Simulation summary

[DFT-PBEsol] Li₁₂Ta₃BiO₁₆ in R3m, rhombohedral: ΔH_mix relative to Li₃BiO₄ (I-43m) and Li₃TaO₄ (I-43m) = 1.746 meV per atom